compound & symmetry & system & functional & remark & result \\
\hline
Bi2Te3-type indium(III) telluride & #166 & zirconium dopant on an indium site (ZrIn), 1 in 14 & PET-OMAD-S (machine-learned potential) & doubtful: it includes the strain energy of another functional's geometry & substitutional energy -1.4 eV \\
γ-TiCu & #129 & - & WC & - & electronic DOS in a window of about ±0.4 eV centered on the Fermi energy 0.616 states/eV per atom \\
La$_{5}$PtZn$_{4}$ (101) & #123 & 14.5 Å film & DFT-PBEsol & - & E$_{vac}$ − E$_{F}$ 3.1 eV \\
ScAgGe (11$\bar{2}$0) & #187 & 6.5 Å film & r²SCAN+SOC & - & electronic DOS in a window of about ±0.2 eV centered on the Fermi energy 0.529 states/eV per atom \\